Calculated properties

compound  symmetry  method  bulk modulus [GPa]
Bi4 Cs1 K1 Mg4 Na2  No. 107  PET-MAD-S 1.6+D3(BJ) (machine-learned potential)  16
In2 N3 Sc1  No. 71  DFT (PBEsol)  189
Ge2 Hf1 Rh3  No. 194  DFT (PBEsol)  212
chalcopyrite BeSiP₂  -  GAM  94
La4Ru4SnGeSi2  I4mm  MACE-MPA-0 (machine-learned potential)  55
S2 Se1 Te2 Zn5  No. 160  DFT (PBEsol)  61
Ge2 Lu2 O7  No. 12  r2SCAN meta-GGA  137
Fe5 Mn1 Ni3 Pd1  No. 99  PET-OMat-S (machine-learned potential)  100
Ca2 Pd6 Sn1  No. 164  PET-MAD-S 1.6 (machine-learned potential)  102
Ga1 Ge2 In1 Te6  No. 149  r²SCAN+D3(BJ)  27
Co1 Mn1 Rh1 Zn1  No. 216  DFT (PBEsol)  210
Ga3 Ni12 V1  No. 123  MACE-MPA-0 (machine-learned potential)  185
Al6 In1 N7  No. 44  SevenNet-0 (machine-learned potential)  190
Co2 Y2 Zr1  No. 71  DFT (PBEsol)  95
Cd1 Ga1 Sb1 Se1  No. 160  PET-OMAD-S (machine-learned potential)  48
SrAuCuSi2  I-4m2  PET-OMAD-S (machine-learned potential)  91